Simulation summary

[rSCAN] SrC2-II [C2/c, #15]: calculated energy band gap = 2.50 eV
[DFT (LDA)] Se [C2/m], at 4 GPa (remark: doubtful): calculated energy band gap = 0.00 eV [measured: Se (gray, helical chains, P3121) at ambient pressure: band gap = 1.84 eV]